Calculated properties

At the HISS level, Zr8Zn7Cu [Cmmm] (middle pair) shows a N(E) within ~0.4 eV of E_F of 0.442 states/eV per atom.